Computed values

r2SCAN+rVV10 predicts that perovskite (CaTiO3)_8 containing 1 Ca-site Sr and 1 Ti-site Hf (one SQS supercell relaxed to zero stress, P1 symmetry) (remark: not checked against measurements) has a Sr effective coordination number of 8.7, a largest Sr displacement magnitude u_max from ideal positions of 0.10 Å, a mean bond distance around Ti of 1.953 Å, a shortest bond distance involving titanium of 1.880 Å, a Ti effective coordination number of 5.9 and a largest Ti displacement magnitude u_max from ideal positions of 0.10 Å.